Calculated properties

MoF6 adsorbed on bare platinum(111) (supercell area of 1.07 nm²) was studied in transition-state theory on rev-vdW-DF2//r²SCAN+rVV10 (remark: this method missed its lab check on desorption; a structure isn't fully relaxed; its electronic state is in doubt), where its Arrhenius E$_{des}$ for intact molecular desorption at 250 °C equals 0.28 eV, its log10 of the rate constant for non-dissociative desorption in s⁻¹ at 150 °C equals 11.6, its log10 of the rate constant for non-dissociative desorption in s⁻¹ at 250 °C equals 12.3, its log10 of the rate constant for non-dissociative desorption in s⁻¹ at 350 °C equals 12.7 and its log10 of the rate constant for non-dissociative desorption in s⁻¹ at 450 °C equals 13.0.
HfCl4 adsorbed on a full inhibitor layer of 3-hexyne (bound by hexyne → C6H9* + ½ H2; 2.7 per nm²), less one molecule per cell, on bare copper(111) (supercell area of 1.48 nm²) was studied in transition-state theory on rev-vdW-DF2//r²SCAN+rVV10 (remark: not checked against measurements; with estimated vibrations), where its Arrhenius E$_{des}$ for intact molecular desorption at 250 °C equals 0.95 eV, its log10 of the rate constant for non-dissociative desorption in s⁻¹ at 150 °C equals 5.5, its log10 of the rate constant for non-dissociative desorption in s⁻¹ at 250 °C equals 7.7 and its log10 of the rate constant for non-dissociative desorption in s⁻¹ at 350 °C equals 9.2.
Dichlorobis(cyclopentadienyl)hafnium adsorbed on a full inhibitor layer of acetylacetone (enol) (bound by Hacac + OH* → C5H7O2* + H2O; 3.3 per nm²) on amorphous HfO$_{2}$ with 6.7 OH/nm² (supercell area of 1.19 nm²) was studied in transition-state theory on ωB97M-V//r²SCAN+rVV10 (remark: not checked against measurements; one patch of a glass that a learned potential made; with estimated vibrations), where its Arrhenius E$_{des}$ for intact molecular desorption at 250 °C equals 0.70 eV, its log10 of the rate constant for non-dissociative desorption in s⁻¹ at 150 °C equals 9.2, its log10 of the rate constant for non-dissociative desorption in s⁻¹ at 250 °C equals 10.9 and its log10 of the rate constant for non-dissociative desorption in s⁻¹ at 350 °C equals 11.9.
Within transition-state theory on optB88-vdW//r²SCAN+rVV10, dicarbonyl(cyclopentadienyl)(ethyl)ruthenium adsorbed on a full inhibitor layer of (dimethylamino)trimethylsilane (bound by SiMe3(NMe2) + H* → SiC3H9* + C2H7N; 0.7 per nm²) on methylated amorphous SiO$_{2}$ as a model for SiOCH, with 2.8 Si–CH$_{3}$ nm⁻² and 1.4 OH nm⁻² (supercell area of 1.45 nm²) (remark: not checked against measurements; one patch of a glass that a learned potential made; the slab may have a lower form; with estimated vibrations) is found to have an Arrhenius E$_{des}$ for intact molecular desorption at 250 °C of 0.72 eV, a log10 of the rate constant for non-dissociative desorption in s⁻¹ at 150 °C of 9.3, a log10 of the rate constant for non-dissociative desorption in s⁻¹ at 250 °C of 11.0 and a log10 of the rate constant for non-dissociative desorption in s⁻¹ at 350 °C of 12.1.
MoO2Cl2 adsorbed on a full inhibitor layer of butanethiol (bound by BuSH → C4H9* + S* + ½ H2; 2.7 per nm²) on bare tungsten(110) (supercell area of 1.48 nm²) was studied in transition-state theory on optB88-vdW//r²SCAN+rVV10 (remark: not checked against measurements; the adsorbed precursor is ionized, so this holds only at about one per cell; with estimated vibrations), where its Arrhenius E$_{des}$ for intact molecular desorption at 400 °C equals 0.85 eV, its log10 of the rate constant for non-dissociative desorption in s⁻¹ at 250 °C equals 8.2, its log10 of the rate constant for non-dissociative desorption in s⁻¹ at 400 °C equals 10.1 and its log10 of the rate constant for non-dissociative desorption in s⁻¹ at 550 °C equals 11.2.
MoF6 adsorbed on F-terminated amorphous Al$_{2}$O$_{3}$ (7.2 F nm⁻²) (supercell area of 1.11 nm²) was studied in transition-state theory on ωB97M-V//r²SCAN+rVV10 (remark: not checked against measurements; a lower, reacted state exists; includes a rearrangement of the surface; one patch of a glass that a learned potential made; the slab has a lower form), where its Arrhenius E$_{des}$ for intact molecular desorption at 250 °C equals 1.99 eV, its log10 of the rate constant for non-dissociative desorption in s⁻¹ at 150 °C equals -5.7, its log10 of the rate constant for non-dissociative desorption in s⁻¹ at 250 °C equals -1.2, its log10 of the rate constant for non-dissociative desorption in s⁻¹ at 350 °C equals 1.9 and its log10 of the rate constant for non-dissociative desorption in s⁻¹ at 450 °C equals 4.1.
(1,3-cyclohexadiene)(p-cymene)ruthenium adsorbed on amorphous TiO2 with 4.1 OH per nm² (1.46 nm² cell) was studied in transition-state theory on rev-vdW-DF2//r²SCAN+rVV10 (remark: not checked against measurements; one patch of a glass that a learned potential made), where its Arrhenius E$_{des}$ for intact molecular desorption at 250 °C equals 1.00 eV, its log10 of the rate constant for non-dissociative desorption in s⁻¹ at 150 °C equals 6.6, its log10 of the rate constant for non-dissociative desorption in s⁻¹ at 250 °C equals 9.0, its log10 of the rate constant for non-dissociative desorption in s⁻¹ at 350 °C equals 10.5 and its log10 of the rate constant for non-dissociative desorption in s⁻¹ at 450 °C equals 11.6.
Within transition-state theory on rev-vdW-DF2//r²SCAN+rVV10, (cyclopentadienyl)tris(dimethylamido)hafnium adsorbed on a full inhibitor layer of acetylacetone (enol) (bound by Hacac + NH2* → C5H7O2* + NH3; 3.4 per nm²), less one molecule per cell, on a-Si$_{3}$N$_{4}$ with an areal density of 4.3 per nm² for NH$_{2}$ and 4.3 per nm² for NH (supercell area of 1.16 nm²) (remark: not checked against measurements; one patch of a glass that a learned potential made; the slab has a lower form; with estimated vibrations) is found to have an Arrhenius E$_{des}$ for intact molecular desorption at 250 °C of 0.67 eV, a log10 of the rate constant for non-dissociative desorption in s⁻¹ at 150 °C of 11.2 and a log10 of the rate constant for non-dissociative desorption in s⁻¹ at 250 °C of 12.7.